Computed values

aqueous reaction Si(CH3)2(OSiH3)(CH=CH2) + H3PO4 → Si(CH3)2(CH=CH2)(OP(O)(OH)2) + SiH3(OH), undissociated species, c = 1 mol/L, pure H2O as implicit solvent only | ωB97M-V/C-PCM//B3LYP-D4 (remark: checked against only a few measurements) | free energy of reaction ΔGr (T = 25 °C): 5.0 kJ mol⁻¹
conversion of SiF(OH)2(CH3) and S(O)2(OH)(OOH) to SiF(OH)2(OCH3) and H2SO4 in an aqueous medium, undissociated species, c = 1 mol/L, pure H2O as implicit solvent only | ωB97M-V/C-PCM//B3LYP-D4 (remark: checked against only a few measurements) | free energy of reaction ΔGr (T = 25 °C): -344.0 kJ mol⁻¹
solution-phase reaction CH3COOH + Si(OH)(NHSiH3)3 → Si(OH)(NHSiH3)2(OC(O)(CH3)) + SiH3(NH2) (solvent: water), undissociated species, c = 1 mol/L, pure H2O as implicit solvent only | ωB97M-V/SMD//B3LYP-D4 (remark: checked against only a few measurements) | free energy of reaction ΔGr (T = 25 °C): -15.2 kJ mol⁻¹ | electronic energy of reaction: -13.8 kJ mol⁻¹
conversion of NH2OH and SiH3(GeH3) to GeH2(ONH2)(SiH3) and H2 in an aqueous medium, undissociated species, c = 1 mol/L, pure H2O as implicit solvent only | r2SCAN-D4/SMD//B3LYP-D4 (remark: checked against only a few measurements) | free energy of reaction ΔGr (T = 25 °C): 8.7 kJ mol⁻¹
solution-phase reaction CH3COOH + SiF(OSiH3)3 → SiF(OSiH3)2(OC(O)(CH3)) + SiH3(OH) (solvent: water), undissociated species, c = 1 mol/L, pure H2O as implicit solvent only | LC-ωPBE-D3(BJ)/SMD//B3LYP-D4 (remark: checked against only a few measurements) | free energy of reaction ΔGr (T = 25 °C): 32.9 kJ mol⁻¹
the aqueous reaction H3PO4 + Ge(OH)(GeH3)2(OGeH3) → P(O)(OH)2(OGe(OH)(GeH3)2) + GeH3(OH), undissociated molecules at 1 mol/L in pure water, no explicit solvent | LC-ωPBE-D3(BJ)/SMD//B3LYP-D4 (remark: checked against only a few measurements) | free energy of reaction ΔGr (T = 25 °C): -18.0 kJ mol⁻¹
conversion of H2O2 and SiH3(OH) to H2O and SiH2(OH)2 in an aqueous medium, undissociated species, c = 1 mol/L, pure H2O as implicit solvent only | DLPNO-CCSD(T)/CBS//B3LYP-D4 plus ωB97M-V/SMD solvation (remark: checked against only a few measurements) | free energy of reaction ΔGr (T = 25 °C): -453.6 kJ mol⁻¹
the aqueous reaction HF + Si(OH)3(CH2F) → CH3F + SiF(OH)3, undissociated molecules at 1 mol/L in pure water, no explicit solvent | LC-ωPBE-D3(BJ)/SMD//B3LYP-D4 (remark: checked against only a few measurements; the continuum hydrates HF too weakly) | free energy of reaction ΔGr (T = 25 °C): -151.7 kJ mol⁻¹